Calculated properties

With HSE06 (partly with r2SCAN force constants) + T-matrix and Boltzmann transport, we obtain for Rh on the Si site in 4H-CSi (4H polytype, hexagonal (h) Si site, charge +1, no free-carrier scattering, averaged over directions) (remark: the same calculation in r2SCAN missed its lab check on dopants that give free carriers; the defect's scattering is probably a little low; rough, as it's largely extrapolated to long waves; from a small supercell, whose images affect the defect strongly) a lattice thermal conductivity (LTC) with 1 × 10^21 defects/cm^3 at room temperature of 64.5 W/m·K.